Calculated properties

Q: What does r2SCAN meta-GGA give for an iron-on-ruthenium substitution (Fe_Ru) in Ru2GeSi (Fm-3m) (1 in 16)?
A: The substitution energy is 1.20 eV.